DFT results

Calculations on Ge(TeO3)2 (P21/c) with r²SCAN yield a formation enthalpy of -1.34 eV per atom.
Calculations on Pr2NCl3 (Ibam) with r2SCAN+rVV10 yield a formation enthalpy of -2.48 eV per atom.
With r2SCAN+rVV10, we obtain for NiPd2Te2 (P63/mmc) a formation enthalpy of -0.02 eV per atom.
With HSE06+D3, we obtain for Mg2TeSe (I-42d) a formation enthalpy of -1.18 eV per atom.
Calculations on Fe7Tc(AsO4)8 (Pm) with r2SCAN+U yield a formation enthalpy of -1.50 eV per atom.
Calculations on PbY2Te4 (P2/m) with r2SCANh yield a formation enthalpy of -1.38 eV per atom.
Calculations on Ra2ZrS4 (Pnma) with r²SCAN yield a formation enthalpy of -2.10 eV per atom.
With r²SCAN, we obtain for PaZnGe2 (P4/mmm) a formation enthalpy of -0.36 eV per atom.